First-principles data

| formula | case | method | remark | result |
|---|---|---|---|---|
| H-terminated Si(001)-(2×1) with nonrebonded SB steps | reaction Ge2H6(g) + H* → GeH3* + GeH4(g) (exchange with a surface group; the molecule's Ge atom gives one of its own H atoms to the leaving group, and takes the surface's) at a surface Si atom at a step's edge, A = 4.73 nm² per surface cell | ωB97M-V//r2SCAN+rVV10 | not checked against measurements | adsorption energy before reaction (negative if bound) -0.43 eV; reaction energy (from the separated reactants to the separated products) -0.04 eV; reaction energy (from the separated reactants to the adsorbed products, before desorption) -0.31 eV; desorption energy of the gaseous product 0.27 eV |
| α-cristobalite SiO2(101) with 4.9 single silanols per nm² | reaction O-H* + SiH3(NSi2H6) → O-SiH2(NSi2H6)* + H2 (first ligand exchange), 1.63 nm² cell | HSE06-D3(BJ)//r2SCAN+rVV10 | not checked against measurements | adsorption energy before reaction (negative if bound) -0.65 eV; reaction energy (from the separated reactants to the separated products) -1.50 eV; reaction energy (from the separated reactants to the adsorbed products, before desorption) -1.37 eV |